Computed values

[harmonic transition-state theory on rev-vdW-DF2] reaction Ru(cymene)(chd)* → Ru(cyclo[C(CH(CH3)2)CHCHC(CH2)CHCH])(chd)* + H* on Ru(0001) precovered with 5.0 H per nm², 1.59 nm² cell, chd: 1,3-cyclohexadiene, cymene: p-cymene (remark: this method missed its lab check on clean surfaces' barriers; the search may have missed a lower arrangement of the layer; may be too fast, as any rise to the separated fragments isn't counted): lg(k_fwd/s⁻¹) at 200 °C = 10.6, lg(k_fwd/s⁻¹) at 300 °C = 11.1, lg(k_fwd/s⁻¹) at 400 °C = 11.4
[harmonic transition-state theory on r2SCAN+rVV10//rev-vdW-DF2] reaction of adsorbed cyclo[CCHCHCHCH] with adsorbed O to adsorbed cyclo[CCCHCHCH] and OH on Mo(110) (remark: the same calculation in rev-vdW-DF2 missed its lab check on barriers): 200 °C forward rate constant per site at unit coverages, log10(k/s⁻¹) = 1.1, 300 °C forward rate constant per site at unit coverages, log10(k/s⁻¹) = 3.2, 400 °C forward rate constant per site at unit coverages, log10(k/s⁻¹) = 4.7, log10(k_rev/s⁻¹) at 300 °C, per site at unit coverages = 8.1
[harmonic transition-state theory on optB88-vdW//rev-vdW-DF2] reaction Rh(EtCp)(cod)* → Rh(cod)* + (EtCp)* on Rh(111), cod: 1,5-cyclooctadiene (remark: the same calculation in rev-vdW-DF2 missed its lab check on barriers; the path may rise further; only an estimate, as no saddle converged): lg(k_fwd/s⁻¹) at 200 °C = 5.2, lg(k_fwd/s⁻¹) at 300 °C = 6.5, lg(k_fwd/s⁻¹) at 400 °C = 7.4, log10(k_rev/s⁻¹) at 300 °C, per site at unit coverages = -11.8, log10 of the probability of reaction per surface impingement from the gas at 300 °C = 0.0
[harmonic transition-state theory on optB88-vdW//rev-vdW-DF2] reaction CH3C(O)CHCHCHCH* + O* → CH2C(O)CHCHCHCH* + OH* on the Ir(211) surface (remark: the same calculation in rev-vdW-DF2 missed its lab check on barriers; the barrier may be too low, as DFT didn't follow the whole path): 200 °C forward rate constant per site at unit coverages, log10(k/s⁻¹) = 1.0, 300 °C forward rate constant per site at unit coverages, log10(k/s⁻¹) = 3.0, 400 °C forward rate constant per site at unit coverages, log10(k/s⁻¹) = 4.4, log10(k_rev/s⁻¹) at 300 °C, per site at unit coverages = 0.3